{"formula": "w-AlN", "case": "C_N-Zr_Al complex, charge +1, spin 1/2, about C3v symmetry, nucleus: N with 4 Al at 1.90 to 1.96 Å, 5.08 Å from the atom with the most spin", "xc": "DD-PBE0 on HSE06 geometries", "isotropic ¹⁴N hyperfine coupling a [MHz]": 0.96, "axial ¹⁴N hyperfine coupling b (A∥ = a + 2b) [MHz]": 0.60, "quadrupole coupling eQVzz/h of ¹⁴N [MHz]": 0.55, "net spin on the atom (in its Voronoi cell) [electrons]": 0.011}
{"formula": "wurtzite GaN", "sg": "P63mc", "case": "Li on Ga's site next to Sc on Ga's site, charge -1, spin 1/2, about C1 symmetry, nucleus: N with 4 Ga at 1.95 to 1.96 Å, 2.99 Å from the atom with the most spin", "xc": "DD-PBE0 on HSE06 geometries", "isotropic ¹⁴N hyperfine coupling a [MHz]": 3.71, "axial ¹⁴N hyperfine coupling b (A∥ = a + 2b) [MHz]": 2.68, "quadrupole coupling eQVzz/h of ¹⁴N [MHz]": 0.17, "net spin on the atom (in its Voronoi cell) [electrons]": 0.047}
{"formula": "h-BN", "sg": "P6_3/mmc", "case": "Be_B-Si_B complex, at the measured lattice, charge +1, spin 1/2, about C1 symmetry, nucleus: N with 2 B at 1.45 to 1.46 Å and 1 Be at 1.58 Å, with the most spin", "xc": "DD-PBE0 on HSE06 geometries", "isotropic ¹⁴N hyperfine coupling a [MHz]": 17.8, "axial ¹⁴N hyperfine coupling b (A∥ = a + 2b) [MHz]": 28.4, "quadrupole coupling eQVzz/h of ¹⁴N [MHz]": 5.25, "net spin on the atom (in its Voronoi cell) [electrons]": 0.578}